First-principles data

compound  case  method  remark  ns(defect) − ns(no defect) within the same atom's sphere
amorphous InGaZnO4 (cooled at 270 K/ps)  Zn atom (with a share of the trapped electrons; neighbours O at 1.92, 2.10 and 2.19 Å; nearest metal In at 2.68 Å; 1.73 Å from the defect) at an O vacancy (charge 0; the missing O was bonded to 1 In and 3 Zn; nearest metals In at 1.4 Å, Zn at 1.7 Å, Zn at 2.1 Å, Zn at 2.4 Å and Ga at 3.7 Å)  DFT (r2SCAN)  a learned potential made the glass  0.05